Simulation summary

Q: What does r2SCAN meta-GGA give for the bound C–vacancy pair, with the vacancy on the Zr site, in ZrB2 (zirconium diboride) [P6/mmm, no. 191] (C coordination: 3 B, host B off-site) (remark: not checked against measurements)?
A: The binding energy of interstitial C to the vacancy (positive if they attract, without zero-point energy) is 1.04 eV and the binding energy of interstitial C to the vacancy (positive if they attract, with zero-point energy) is 1.09 eV.

Task: estimate the RPBE on rescaled r²SCAN geometries result for the bound C–vacancy pair, with the vacancy on the W site, in WN (tungsten mononitride) [Pm-3m, no. 221] (C in 5-fold W coordination) (remark: not checked against measurements).
Answer: binding energy of interstitial C to the vacancy (positive if they attract, without zero-point energy) 1.04 eV and binding energy of interstitial C to the vacancy (positive if they attract, with zero-point energy from r2SCAN) 1.04 eV

Q: What does RPBE on rescaled r²SCAN geometries give for the bound C–vacancy pair, with the vacancy on the Ti site, in TiN (titanium nitride) [Fm-3m, no. 225] (C coordination: 1 N, host N off-site) (remark: not checked against measurements)?
A: The binding energy of interstitial C to the vacancy (positive if they attract, without zero-point energy) is 1.10 eV and the binding energy of interstitial C to the vacancy (positive if they attract, with zero-point energy from r2SCAN) is 1.07 eV.